DFT (r2SCAN) gives tetragonal Nb2MgSi2 (No. 127) (in the unit cell of MgMo2Si2) a density of states within about 0.2 eV of the Fermi level of 0.608 states/eV per atom.
DFT (LDA) gives tetragonal Rh2CaBaGe2 (No. 99) a density of states within about 0.2 eV of the Fermi level of 0.602 states/eV per atom.
hybrid DFT (HSE06) predicts that tetragonal ScY3Mg2 (No. 123) has a density of states within about 0.2 eV of the Fermi level of 0.970 states/eV per atom.
vdW-DF3-opt1 gives orthorhombic NiV5 (No. 65) a density of states within about 0.2 eV of the Fermi level of 1.135 states/eV per atom.
DFT (LDA) gives orthorhombic Al5Cu (No. 47) a density of states within about 0.2 eV of the Fermi level of 0.359 states/eV per atom.
DFT-PBEsol predicts that rhombohedral Bi3Ga4As (No. 160) has a density of states within about 0.2 eV of the Fermi level of 0.113 states/eV per atom.
AM05 gives trigonal Sc3C2 (No. 164) a density of states within about 0.2 eV of the Fermi level of 0.460 states/eV per atom, a Drude plasma energy (mean over directions) of 1.827 eV, a Drude plasma energy (in the basal plane) of 2.226 eV, a Drude plasma energy (along c) of 0.321 eV, a resistivity times mean free path, ρλ (mean over directions) of 35.77 10⁻¹⁶ Ω m² and a resistivity times mean free path, ρλ (in the basal plane) of 24.20 10⁻¹⁶ Ω m².
MN12-SX gives tetragonal Zn2YGe (No. 123) (+2.4% equibiaxial strain in (001), other strain components zero) a density of states within about 0.2 eV of the Fermi level of 0.275 states/eV per atom and a mean Fermi velocity of 10.28 10⁵ m/s.
r2SCAN+SOC gives Sr3Ga2SnPb (Imm2) a density of states within about 0.2 eV of the Fermi level of 0.277 states/eV per atom.
DFT (LDA) predicts that tetragonal AgNi2W (No. 123) has a density of states within about 0.2 eV of the Fermi level of 0.552 states/eV per atom and a mean Fermi velocity of 4.559 10⁵ m/s.
DFT-PBEsol predicts that orthorhombic Ga3SeP2 (No. 71) has a density of states within about 0.2 eV of the Fermi level of 0.301 states/eV per atom, a shear modulus (Hill average) of 51.67 GPa, a Young's modulus (Hill average) of 130.4 GPa, a Poisson's ratio (Hill average) of 0.262, a longitudinal speed of sound in a polycrystal of 5.373 km/s and a transverse speed of sound in a polycrystal of 3.050 km/s.
DFT-PBEsol predicts that GaAl3N3As (Pm) (+1.6% uniaxial strain along [100]) has a density of states within about 0.2 eV of the Fermi level of 0.078 states/eV per atom, an energy relative to the unstrained cell of 2.377 meV/atom and a uniaxial stress, positive in tension of 3.653 GPa.